DFT (r2SCAN) predicts that Ga2Rh4MgY in P4/mmm has an imaginary dielectric function ε2 (interband only) at 3 eV of 16 and an imaginary dielectric function ε2 (interband only) at 5 eV of 7.7.
DFT (r2SCAN) gives Au2Ag3Ca4 in P-3m1 an imaginary dielectric function ε2 (interband only) at 0.5 eV of 83, an imaginary dielectric function ε2 (interband only) at 0.75 eV of 55, an imaginary dielectric function ε2 (interband only) at 1 eV of 37, an imaginary dielectric function ε2 (interband only) at 1.25 eV of 21, an imaginary dielectric function ε2 (interband only) at 1.5 eV of 16 and an imaginary dielectric function ε2 (interband only) at 2 eV of 9.2.
r2SCAN+rVV10 gives ScTiTe4 in P2/m an imaginary dielectric function ε2 (interband only) at 3 eV of 7.9 and an imaginary dielectric function ε2 (interband only) at 5 eV of 6.5.
DFT (r2SCAN) predicts that AlGaLaCa in F-43m has an imaginary dielectric function ε2 (interband only) at 3 eV of 7.6 and an imaginary dielectric function ε2 (interband only) at 5 eV of 5.1.
DFT (r2SCAN) predicts that CuPd3Sc4 in P4/mmm has an imaginary dielectric function ε2 (interband only) at 3 eV of 5.0 and an imaginary dielectric function ε2 (interband only) at 5 eV of 13.
DFT (r2SCAN) predicts that IrCoTiGe in I-4m2 has an imaginary dielectric function ε2 (interband only) at 0.5 eV of 44, an imaginary dielectric function ε2 (interband only) at 0.75 eV of 27, an imaginary dielectric function ε2 (interband only) at 1 eV of 27, an imaginary dielectric function ε2 (interband only) at 1.25 eV of 32, an imaginary dielectric function ε2 (interband only) at 1.5 eV of 28 and an imaginary dielectric function ε2 (interband only) at 2 eV of 29.
DFT (r2SCAN) predicts that CeSi2 in I41/amd has an imaginary dielectric function ε2 (interband only) at 0.5 eV of 69, an imaginary dielectric function ε2 (interband only) at 0.75 eV of 50, an imaginary dielectric function ε2 (interband only) at 1 eV of 43, an imaginary dielectric function ε2 (interband only) at 1.25 eV of 26, an imaginary dielectric function ε2 (interband only) at 1.5 eV of 19 and an imaginary dielectric function ε2 (interband only) at 2 eV of 19.
DFT (r2SCAN) gives InCu6Sc12 in Im-3 an imaginary dielectric function ε2 (interband only) at 3 eV of 6.8 and an imaginary dielectric function ε2 (interband only) at 5 eV of 7.1.
DFT (r2SCAN) gives Hf2Ni12P7 in P-6 an imaginary dielectric function ε2 (interband only) at 0.5 eV of 101, an imaginary dielectric function ε2 (interband only) at 0.75 eV of 52, an imaginary dielectric function ε2 (interband only) at 1 eV of 36, an imaginary dielectric function ε2 (interband only) at 1.25 eV of 32, an imaginary dielectric function ε2 (interband only) at 1.5 eV of 23 and an imaginary dielectric function ε2 (interband only) at 2 eV of 15.
DFT (r2SCAN) gives Cu9MgY2 in R-3m an imaginary dielectric function ε2 (interband only) at 0.5 eV of 118, an imaginary dielectric function ε2 (interband only) at 0.75 eV of 92, an imaginary dielectric function ε2 (interband only) at 1 eV of 49, an imaginary dielectric function ε2 (interband only) at 1.25 eV of 32, an imaginary dielectric function ε2 (interband only) at 1.5 eV of 22 and an imaginary dielectric function ε2 (interband only) at 2 eV of 15.
DFT (r2SCAN) predicts that Ir3ScB in Pm-3m has an imaginary dielectric function ε2 (interband only) at 0.5 eV of 18, an imaginary dielectric function ε2 (interband only) at 0.75 eV of 14, an imaginary dielectric function ε2 (interband only) at 1 eV of 13, an imaginary dielectric function ε2 (interband only) at 1.25 eV of 14, an imaginary dielectric function ε2 (interband only) at 1.5 eV of 27 and an imaginary dielectric function ε2 (interband only) at 2 eV of 12.
DFT (r2SCAN) gives PtSe2 in Cmcm an imaginary dielectric function ε2 (interband only) at 3 eV of 13 and an imaginary dielectric function ε2 (interband only) at 5 eV of 7.0.
DFT (r2SCAN) gives Y5Al3 in I4/mcm an imaginary dielectric function ε2 (interband only) at 0.5 eV of 50, an imaginary dielectric function ε2 (interband only) at 0.75 eV of 44, an imaginary dielectric function ε2 (interband only) at 1 eV of 39, an imaginary dielectric function ε2 (interband only) at 1.25 eV of 31, an imaginary dielectric function ε2 (interband only) at 1.5 eV of 22 and an imaginary dielectric function ε2 (interband only) at 2 eV of 16.
DFT (r2SCAN) predicts that Ta5Co in Cmmm has an imaginary dielectric function ε2 (interband only) at 3 eV of 15 and an imaginary dielectric function ε2 (interband only) at 5 eV of 13.
DFT (r2SCAN) gives LiBaIn in I4/mmm an imaginary dielectric function ε2 (interband only) at 0.5 eV of 16, an imaginary dielectric function ε2 (interband only) at 0.75 eV of 9.7, an imaginary dielectric function ε2 (interband only) at 1 eV of 18, an imaginary dielectric function ε2 (interband only) at 1.25 eV of 31, an imaginary dielectric function ε2 (interband only) at 1.5 eV of 18 and an imaginary dielectric function ε2 (interband only) at 2 eV of 20.
DFT (r2SCAN) gives Sn4Pt3IrLa2 in P-4m2 an imaginary dielectric function ε2 (interband only) at 0.5 eV of 67, an imaginary dielectric function ε2 (interband only) at 0.75 eV of 35, an imaginary dielectric function ε2 (interband only) at 1 eV of 25, an imaginary dielectric function ε2 (interband only) at 1.25 eV of 20, an imaginary dielectric function ε2 (interband only) at 1.5 eV of 17 and an imaginary dielectric function ε2 (interband only) at 2 eV of 15.